[HSE] WMo2O6 [P42/mnm], (001) surface, 12.1 Å film: calculated band gap E_g = 0.00 eV